Computed values

tetragonal CdSiN<sub>2</sub> (space group #122) (P = 4 GPa) was studied in DFT-PBEsol, where its frequency of the lowest Γ-point optical mode (negative values denote imaginary frequencies) equals 127.7 1/cm, its orientation-averaged phonon thermal conductivity at 300 K equals 28.46 W/m·K, its κ<sub>L</sub> perpendicular to c at 300 K equals 29.61 W/m·K, its κ<sub>ph</sub> ∥ c at 300 K equals 26.15 W/m·K and its κ<sub>l</sub>,avg (300 K, no isotope scattering) equals 30.45 W/m·K.
Within DFT-PBEsol, beta-Ti<sub>4</sub>Bi<sub>2</sub>O<sub>11</sub> (+2% equibiaxial strain in (001)) is found to have a frequency of the lowest Γ-point optical mode (negative values denote imaginary frequencies) of -49.80 1/cm.
triclinic Ni<sub>3</sub>Pt<sub>3</sub>Co<sub>3</sub>W<sub>2</sub>Mn (space group #2) was studied in DFT-r2SCAN, where its density of states within about 0.4 eV of the Fermi energy equals 0.770 states/eV per atom, its spin polarization near the Fermi level equals 5.90 %, its frequency of the highest optical mode at Γ in the computed cell equals 268.8 1/cm, its largest local magnetic moment (spin contribution) equals 3.955 μ_B and its formation energy referenced to the Pmmm phases of MnCoPtNi and WCoPtNi equals -52.48 meV atom⁻¹.
MgAg2SiSSe3 (space group Cm) was studied in DFT-HSE06, where its formation enthalpy equals -0.7 eV per atom.
Within DFT-PBEsol, trigonal SrMg<sub>2</sub>O<sub>3</sub> (space group #164) is found to have a calculated band gap of 3.3 eV.
Within AM05, tetragonal Ga<sub>2</sub>AgLiTe<sub>4</sub> (space group #121) is found to have a calculated band gap of 0.3 eV.
Within rMS-RPBEl, monoclinic Pt<sub>2</sub>SnS<sub>2</sub>Te<sub>3</sub>Se (space group #8) is found to have a density of states within about 0.4 eV of the Fermi energy of 0.209 states/eV per atom.
cubic Ga<sub>4</sub>InMgSe<sub>8</sub> (space group #216) was studied in HSE12s, where its calculated band gap equals 0.0 eV.
Within DFT-r2SCAN, hexagonal Na<sub>2</sub>K<sub>4</sub>AsSb (space group #187) is found to have a frequency of the lowest Γ-point optical mode (negative values denote imaginary frequencies) of 47.21 1/cm.
Within DFT-r2SCAN, tetragonal Ti<sub>2</sub>W<sub>2</sub>Ta (space group #139) is found to have a product of resistivity and electron mean free path along the c direction of 12.47 10⁻¹⁶ Ω m².
Within DFT-HSE06, trigonal Ga<sub>2</sub>Ni<sub>3</sub>Mn (space group #164) (+1.5% equibiaxial strain in (0001)) (remark: doubtful) is found to have a mean atomic volume of 13 Å^3/atom.
Within DFT-HSE06, B2NP (space group Pmc21) (-1.2% biaxial strain in the (100) plane) is found to have a calculated E<sub>g</sub> (direct) of 1.832 eV.